DFT results

Compound, Space group, System, Theory, Remark, Result
NiSi₂, Fm-3m, -, PET-MAD-S 1.6 (machine-learned potential), -, longitudinal acoustic velocity (polycrystalline average) 7.554 km s⁻¹; isotropic aggregate V_S 4.170 km s⁻¹; elastic Debye temperature θ_D 589.8 K
InGaAl2Sb4, Cm, -, DFT-r2SCAN, -, a 14.69 Å; unit cell dimension b 4.428 Å; cell length c 7.671 Å; volumetric mass density 4.903 g/cc; mean NN distance 2.684 Å; β (conventional cell) 99.97 deg
B20 NiSi, P2₁3, -1.5% uniaxial strain along [111], DFT (LDA), "doubtful: the average over energy may be far from the value at the Fermi level itself, and can even change the other way", DOS near E_F (about ±0.2 eV) 0.338 states/eV per atom
FeCoB₂, Pmc2₁, -, DFT-PBE, -, net magnetic moment μ 0.27 Bohr magnetons per atom
Cu₆PbSb, P4/mmm, -, MACE-MPA-0 (machine-learned potential), without LO-TO splitting, maximum zone-center phonon frequency (no LO-TO splitting) 159 cm^-1
MgFeTe₂, P3m1, -, PET-OMat-S (machine-learned potential), -, Hill-averaged shear modulus G_H 10.31 GPa; Hill-averaged Young's modulus 28.38 GPa; elastic stiffness c11 56.15 GPa; elastic stiffness c12 34.46 GPa; elastic stiffness c13 26.06 GPa; elastic stiffness c33 60.57 GPa
Ba3HfTi2O9, P4/mmm, -1% uniaxial strain along [001], DFT-PBE, -, E_strain 1.204 meV atom⁻¹; uniaxial stress (tension positive) -2.646 GPa
KLiTaNbO₆, R3, -, DFT-PBEsol, -, volumetric mass density 5.627 g/cc; mean NN distance 2.004 Å; a 5.529 Å; cell length c 13.90 Å; average nearest-neighbor distance at the 6-coordinate K site 2.685 Å